Within DFT-r2SCAN, an O atom (bonded to 2 In and 1 Ga; 3.91 Å from the defect) at an O vacancy holding two H (charge +2; as one H on metal and a hydroxyl; the missing O was bonded to 2 In and 2 Ga; nearest metals Ga at 1.9 Å, Ga at 2.4 Å, In at 2.5 Å, In at 3.0 Å and In at 3.4 Å) in a-In–Ga–Zn–O with cation ratio In:Ga:Zn = 2:3:1 (remark: not checked against measurements; a learned potential made the glass; without the cell's charged background, about 0.2 eV higher per unit of positive charge; with the core hole its sign may differ) is found to have an initial-state O 1s binding-energy shift (relative to its element's mean in the defect-free film) of 0.27 eV and an initial-state O 1s binding-energy shift (relative to the same atom without the defect) of 0.23 eV. Within DFT-r2SCAN, a Ga atom (bonded to 4 O; 3.22 Å from the defect) at an O vacancy holding one H (charge +1; as H on metal; the missing O was bonded to 1 In and 2 Ga; nearest metals Ga at 1.7 Å, In at 2.0 Å, Ga at 2.6 Å, Ga at 3.3 Å and In at 3.4 Å) in amorphous In-Ga mixed oxide with a molar In-to-Ga ratio of 1:2 (remark: not checked against measurements; a learned potential made the glass; without the cell's charged background, about 0.2 eV higher per unit of positive charge; with the core hole its sign may differ) is found to have an initial-state Ga 1s binding-energy shift (relative to its element's mean in the defect-free film) of -0.24 eV and an initial-state Ga 1s binding-energy shift (relative to the same atom without the defect) of -0.02 eV. The reaction O-H* + ZrCl4 → O-ZrCl3* + HCl (first ligand exchange) on amorphous InGaZnO4 with 6.9 OH per nm² (1.16 nm² cell) was studied in rev-vdW-DF2//r2SCAN+rVV10 (remark: r2SCAN+rVV10 missed its lab check on barriers; a higher saddle may lie on the way; one patch of a glass that a learned potential made; other bonds change too), where its activation barrier (from the adsorbed state) equals 1.28 eV, its transition-state energy (relative to the separated reactants) equals -1.33 eV, its reverse barrier (from the adsorbed products) equals 0.10 eV and its overall barrier (largest rise from any state to a later one, desorption included) equals 1.49 eV. Mg-doped GaAlAs2 (P-4m2, 6.25% of Ga sites substituted, 6.8×10²⁰ cm⁻³) (ordered alloy, periodically repeated neutral dopants, lattice constants fixed at the undoped r2SCAN values, no SOC) was studied in LAK on r2SCAN geometries (remark: not checked against measurements), where its Fermi level below the valence band edge equals 0.174 eV and its Fermi level below the conduction band edge equals 1.989 eV. Within CCSD(T)//ωB97X-D3(BJ), gaseous ZnEt2(NH3) (name: amminediethylzinc) (remark: not checked against measurements; more diffuse functions might bind the anion more; the ion is at best metastable; a dipole-bound anion wouldn't show in this basis) is found to have an adiabatic electron affinity (the anion is in loosely held pieces) of -0.56 eV. The reaction Al-O-H* + TiCl4 → Al-O-TiCl3* + HCl (next cycle's ligand exchange; following O-H* + AlMe3 → O-AlMe2* + CH4 and then O-AlMe2* + H2O → O-AlMe(OH)* + CH4 and then O-AlMe(OH)* + H2O → O-Al(OH)2* + CH4; the grafted Al is bonded to one O and one OH of the surface) on α-cristobalite SiO2(101) with a single-silanol density of 4.9 nm⁻² (1.63 nm² surface cell) was studied in r2SCAN+rVV10 (remark: the starting surface has a lower form), where its computed gap of the thin slab with its surface states (before the step) equals 6.17 eV, its computed gap of the thin slab with its surface states (at the transition state) equals 3.14 eV and its computed gap of the thin slab with its surface states (after the step, with any gaseous product gone) equals 3.91 eV. Within r2SCAN+rVV10, rock salt AlN with Sr on 8.33% of the cation sites and Ti on 8.33% of the cation sites (stress-free, one quasi-random Al40Sr4Ti4N48 cell) (remark: this method missed its lab check) is found to have an energy relative to the wurtzite phase of 378.8 meV per formula unit. gaseous TaCpCl4 (name: tetrachloro(cyclopentadienyl)tantalum) was studied in binary-encounter-Bethe (BEB) theory on G0W0 levels//ωB97X-D3(BJ) (remark: not checked against measurements), where its electron-impact ionization rate coefficient (Maxwellian electrons, kT = 2 eV) equals 7.7e-16 m³/s, its electron-impact ionization rate coefficient (Maxwellian electrons, kT = 3 eV) equals 6.6e-15 m³/s, its electron-impact ionization rate coefficient (Maxwellian electrons, kT = 5 eV) equals 4.3e-14 m³/s and its electron-impact ionization rate coefficient (Maxwellian electrons, kT = 10 eV) equals 2.2e-13 m³/s. Within r2SCAN-D4//ωB97X-D3(BJ), the gas-phase ion-pair formation e⁻ + Sn(NMe2)3 → Sn(NMe2)2⁻ + NMe2⁺ (rearranged) + e⁻ (remark: not checked against measurements) is found to have a thermochemical threshold energy at 0 K of 6.27 eV. Within r2SCAN-D4//ωB97X-D3(BJ), the exchange reaction MoOF4(g) + SiH2I2(g) → MoOF3I(g) + SiH2FI(g) (remark: not checked against measurements; part of the path wasn't followed, so the barrier may be higher) is found to have a transition-state enthalpy at 298 K (relative to the separated reactants, singlet path) of 46.6 kJ/mol. gas-phase H2O activation by IrH(PF3)3 through oxidative addition to yield IrH2(OH)(PF3)3 was studied in ωB97X-D3(BJ), where its reaction entropy at 298 K and 1 bar equals -161.9 J/(mol K) and its zero-point contribution to the reaction enthalpy equals 6.6 kJ/mol. Within PBEsol at r2SCAN's lattice, a carbon substitutional on lanthanum in hexagonal La2O3 (charge +1, at a 4-fold site of O, 4-fold site of O and a 4-fold site of O, C1 symmetry, local vibrational mode: the highest of 6) (remark: its lab check passed, but had no case like this; the structure may be metastable in r2SCAN) is found to have a harmonic wavenumber of 1347 cm-1. A germanium substitutional on aluminum in tetragonal ordered Ga0.5Al0.5Sb (P-4m2, No. 115) (atomically ordered alloy, each species in equilibrium with its pure elemental phase) was studied in DFT-HSE06 (remark: not checked against measurements), where its formation energy with Fermi level in mid gap equals 1.04 eV, its most stable charge with Fermi level in mid gap equals 1 e and its formation energy with Fermi level at valence band top (charge +1) equals 0.49 eV. A Si atom (bonded to 4 O at 1.59 to 1.85 Å; 2.7 Å from the defect's centre; 5.6 Å into the amorphous SiO2 from the interface) at an O vacancy (charge +2; 5.5 Å into the amorphous SiO2 from the interface) in a stack of SiO2 film on the GaN(1-100) substrate was studied in PBEsol ΔSCF on HSE06 geometries (remark: atoms' shifts narrowly missed their lab check; one small model of the interface; the frozen core made Si's shifts 12% too large in test molecules), where its core-level Si 2p binding-energy shift (relative to the mean line inside the amorphous SiO2 without the defect) equals 2.42 eV, its initial-state part of the Si 2p shift (relative to the mean line inside the amorphous SiO2 without the defect) equals 2.62 eV and its final-state (screening) part of the Si 2p shift (relative to the mean line inside the amorphous SiO2 without the defect) equals -0.20 eV. Within DD-PBE0 on HSE06 geometries, a scandium substitutional on aluminum adjacent to a nitrogen-site vacancy in wurtzite AlN (charge 0, spin 1/2, about Cs symmetry, nucleus: Al with 3 N at 1.88 to 1.90 Å, 2.93 Å from the atom with the most spin) (remark: the isotropic part lacks core polarization) is found to have an isotropic ²⁷Al hyperfine coupling a of -35.6 MHz and an axial ²⁷Al hyperfine coupling b (A∥ = a + 2b) of -2.62 MHz. the reaction HfCp2Cl2* + H* → HfCpCl2* + CpH* on Hf/N-terminated HfN(100) was studied in harmonic transition-state theory on RPBE//rev-vdW-DF2 (remark: a lower minimum lies just before the saddle; only an estimate, as no saddle converged), where its log10 of the forward rate constant in s⁻¹ (200 °C, per site at unit coverages) equals -7.8, its log10 of the forward rate constant in s⁻¹ (300 °C, per site at unit coverages) equals -4.4 and its log10 of the forward rate constant in s⁻¹ (400 °C, per site at unit coverages) equals -1.9.